Mg$_{4}$Au$_{4}$GaSn$_{3}$ (space group P$\bar{4}$3m, No. 215) | r²SCAN | lowest optical phonon at the zone centre (negative if imaginary): 64.14 cm⁻¹
La$_{2}$Rh$_{3}$Ge (space group R$\bar{3}$m, No. 166), ε$_{biax}$ = -1.5% in the (0001) plane | PBEsol | lowest optical phonon at the zone centre (negative if imaginary): 75.32 cm⁻¹
In$_{3}$AlAs$_{2}$Sb$_{2}$ (space group Cmm2, No. 35), +0.5% strain applied along the [010] axis | BEEF-vdW (remark: doubtful: differences from other cells or methods may come from unequal k-meshes, smearings or other settings) | lowest optical phonon at the zone centre (negative if imaginary): 41.08 cm⁻¹
tetragonal scheelite BiVO4 (space group I41/a), -1% uniaxial strain along [001] | r2SCAN+D3(BJ) | lowest optical phonon at the zone centre (negative if imaginary): 66.67 cm⁻¹ | mean electronic relative permittivity: 6.542 | long-wavelength refractive index (mean over directions): 2.558 | birefringence (extraordinary less ordinary index): -0.200 [lab value: unstrained BiVO4 (phase not stated): refractive index 2.45 (single crystal, at 670 nm, mean refractive index)]
In4PN2Sb (space group Pm) | SevenNet-0 (machine-learned potential) (remark: doubtful: it relaxed to a cell whose proportions differ from the given one's by over 8%) | lowest optical phonon at the zone centre (negative if imaginary): 37.56 cm⁻¹
RbGaSbH (space group P3m1, No. 156) | r²SCAN | lowest optical phonon at the zone centre (negative if imaginary): 73.05 cm⁻¹
Os$_{3}$As$_{2}$ (space group P$\bar{3}$m1, No. 164) | HSE06 | lowest optical phonon at the zone centre (negative if imaginary): 81.28 cm⁻¹
TlLaTe$_{2}$ (space group R3m, No. 160) | PBEsol | lowest optical phonon at the zone centre (negative if imaginary): 44.56 cm⁻¹ | mean lattice thermal conductivity at 300 K: 0.655 W/(m K) | lattice thermal conductivity across the c axis at 300 K: 0.716 W/(m K) | lattice thermal conductivity along the c axis at 300 K: 0.534 W/(m K) | mean lattice thermal conductivity at 300 K with a single isotope of each element: 0.655 W/(m K)
MgInZr8Ag2 (space group I4/mmm), on the lattice of MgInZr8Cu2 | PBEsol | lowest optical phonon at the zone centre (negative if imaginary): 73.83 cm⁻¹
Sn2PtS3Te3 (space group P3m1) | rVV10 | lowest optical phonon at the zone centre (negative if imaginary): 19.35 cm⁻¹
LiRh2Sn (space group Fm-3m) | PBEsol | lowest optical phonon at the zone centre (negative if imaginary): 182.6 cm⁻¹
MgAlSiN3 (space group P21) | r²SCAN | lowest optical phonon at the zone centre (negative if imaginary): 245.6 cm⁻¹